- SnSi2C3 [Imm2, No. 44], isolated sheet, number of layers: 2: rev-vdW-DF2 (remark: doubtful) vacuum work function 5.2 eV
- ordered AlSb0.25As0.75 [P-43m, No. 215]: SevenNet-0 (machine-learned potential) Voigt–Reuss–Hill shear modulus 26.17 GPa, Hill Young's modulus EH 68.64 GPa, maximum phonon frequency at Γ (simulation cell) 335.0 cm^-1, mixing enthalpy with respect to F-43m AlAs and F-43m AlSb 14.16 meV per atom
- CuCo6 [R-3m, No. 166]: SevenNet-l3i5 (machine-learned potential) wavenumber of the lowest-lying optical phonon at the Brillouin zone centre (negative if imaginary) 53.87 cm^-1
- PdPtSi2 (010) surface [Pmc21, No. 26], 6.0 Å thick: PET-OMAD-S (machine-learned potential) γ_surf 2.1 J m-2
- bcc Fe [Im-3m], (110) surface, 4.0 Å film: DFT (PBE) avg. NN distance rNN 2.421 Å, distance between the top and bottom atomic planes of the slab 1.964 Å, closest atom–atom distance 2.421 Å
- ordered Mg0.5Zn0.5Se (11-20) surface [R3m, No. 160], 4.1 Å thick: PBE+D3 calculated Eg (direct) 2.940 eV
- PtSnS4 [P2/m, No. 10], isolated sheet, number of layers: 2: DFT-LDA E_vac − E_VBM 6.3 eV
- rutile-type SiO2 (100) surface, 8.5 Å thick: HSE06@PBE E_vac − E_VBM 10.0 eV [lab value: SiO2 (amorphous): ionisation energy 9.4 eV]
- NbSn2S6 [P-3m1], Cl substituting for S (site 1 of 3), 1 in 24: rVV10 lattice parameter a 3.644 Å, lattice parameter c 17.62 Å, average distance from the dopant site to its 3 nearest neighbors 2.768 Å, relative change in volume per atom 0.789 %
- Mo2TiHfSi4 (100) surface [C2/m, No. 12], 18.8 Å thick: DFT (r2SCAN) vacuum work function 3.9 eV
- Hf4CN3 [Pm-3m, No. 221]: DFT (PBE) density of electronic states g(E) within roughly 0.4 eV on either side of the Fermi level 0.260 states/eV per atom
- rock-salt ZrN [Fm-3m], C substituting for N, 12.5% C: DFT-LDA density of electronic states g(E) within roughly 0.4 eV on either side of the Fermi level 0.315 states/eV per atom
- NiGe, (001) surface slab, thickness ≈ 9 Å, Si substituted for the outermost Ge: DFT (r2SCAN) (remark: doubtful) density of electronic states g(E) within roughly 0.2 eV on either side of the Fermi level 0.500 states/eV per atom
- TiSi [Cmmm, No. 65], neutral B at an interstitial site, 32-site supercell: DFT (PBEsol) density of electronic states g(E) within roughly 0.4 eV on either side of the Fermi level 0.588 states/eV per atom
- Sr2N [R-3m]: DFT (PBEsol) average volume per atom 29 Å³/atom
- NiSi2 [I4/mcm], neutral Si vacancy, under +0.8% of biaxial strain in the (001) plane, 24-atom cell: DFT (r2SCAN) density of electronic states g(E) within roughly 0.4 eV on either side of the Fermi level 0.277 states/eV per atom
- ordered Sn0.5Ge0.5O2 [P21/c, No. 14]: DFT (r2SCAN) calculated bandgap 1.7 eV
- alpha-PtO2 [P-3m1]: WC hole eff. mass (directional harmonic avg.) 2.302 mₑ
- beta-HgS (110) surface [F-43m, No. 216], 8.4 Å thick: DFT (PBEsol) E_vac − E_VBM 5.5 eV [lab value: HgS (phase not stated): ionisation energy 5.9 eV (photoelectric threshold)]
- MoS2, Cl substituting for S in a sheet, 1 in 24: DFT (r2SCAN) substitution energy E_sub 1.2 eV
- Mg2CdZnO4 [Pm], neutral Mg-on-Zn antisite, 32-atom cell: DFT (PBE) average outward displacement of the defect's nearest neighbors -0.020 Å, maximum atomic displacement in the host lattice 0.035 Å
- Cr2MoGe6 (001) surface [C222, No. 21], 6.7 Å thick: DFT (PBE) (remark: doubtful) γ_surf 1.3 J m-2
- Bi2Sb2Se3Te3 [Pm, No. 6], isolated sheet, number of layers: 2: PBE+D4 cleavage energy Ecl 0.4 J m-2
- ordered NiGa0.5Al0.5 (110) surface [Fm-3m, No. 225], 4.1 Å thick: DFT (PBEsol) density of electronic states g(E) within roughly 0.2 eV on either side of the Fermi level 0.754 states/eV per atom
- CoNiGe2 [Pmn21]: DFT-LDA density of electronic states g(E) within roughly 0.2 eV on either side of the Fermi level 0.414 states/eV per atom
- GeSi2C2Sn [P3m1, No. 156], neutral Cu at an interstitial site, 24-atom supercell, elemental reference states: DFT (PBE) (remark: doubtful: it includes the strain energy of another functional's geometry) ΔEf 2.5 eV
- diamond-cubic Ge: DFT (PBEsol) compression modulus 69 GPa [lab value: bulk modulus 77 GPa (experimental reference value)]
- MoSeS [Pm, No. 6], isolated sheet, 1-layer slab: LDA+SOC conduction band minimum below the vacuum level 4.3 eV
- ordered SnS1.5Se0.5 [Cm, No. 8], isolated sheet, number of layers: 2: DFT-LDA (remark: doubtful) E_vac − E_VBM 6.4 eV
- NiAs-type CuSn (10-10) surface, 14.2 Å thick: DFT (r2SCAN) vacuum work function 4.4 eV
- ordered Ge1.5Si1.5N4 [Pm, No. 6], substitutional Bi on the Ge site (site 3 of 3), substitution level 1/6: revPBE+D3(BJ) net spin magnetisation per cell 0.999 Bohr magnetons, maximum spin magnetic moment on a single atom 0.194 Bohr magnetons
- In2CS [R3m, No. 160]: MACE-MPA-0 (machine-learned potential) average volume per atom 21 Å³/atom